InPdPtY (1 1 0) surface (No. 216), thickness t = 9.5 Å by HSEsol -> calculated energy band gap 0.00 eV
wolframite-type scandium orthotantalate (No. 13) by LAK (remark: doubtful: it includes the strain energy of another functional's geometry) -> heat of formation -3.58 eV/atom
Ta6CoSn2 (P31m), Pb substituting for Sn, 1 in 6 by PET-MAD-S 1.6 (machine-learned potential) -> substitution energy E_sub 1.08 eV
SnIn2MnO6 (No. 146), neutral Mn vacancy defect (VMn), 40-atom supercell, elemental reference states by r2SCAN meta-GGA -> E_form 4.17 eV